Simulation summary

* GaAlAs2 (P-4m2) with a substitutional Te concentration of 3.4×10²⁰/cm³ (1.56% of As lattice sites), ordered alloy, periodic array of neutral dopants, at the undoped r2SCAN lattice, site symmetry mm2: r2SCAN (remark: not checked against measurements) mean NN distance d_NN of Te 2.682 Å, shortest Te nearest-neighbor distance 2.667 Å, maximum Te–ligand bond length 2.697 Å, off-centre displacement of tellurium 0.01 Å, average first-shell distance around the replaced atom in the undoped lattice 2.457 Å